DFT results

r²SCAN molecular dynamics run on Si(100)-(2×1), with one Cl on each dimer atom, after 6.8 exchanges per nm² of Cl for F, one impact of a neutral 25 eV Ar atom, incident along the normal, on a line that passes 1.31 Å from Si 2.5 Å below the top and 0.63 Å from Si 3.8 Å below the top, slab at 0 K, depths below the host's highest atom, negative above it (remark: one trajectory, not a mean) finished: nearest-neighbor distance dNN of the projectile at 1.2 fs = 3.23 Å, nearest-neighbor distance dNN of the projectile at 7.1 fs = 2.77 Å, nearest-neighbor distance dNN of the projectile at 13 fs = 2.40 Å, nearest-neighbor distance dNN of the projectile at 19 fs = 2.19 Å, nearest-neighbor distance dNN of the projectile at 25 fs = 2.23 Å, nearest-neighbor distance dNN of the projectile at 31.2 fs = 2.50 Å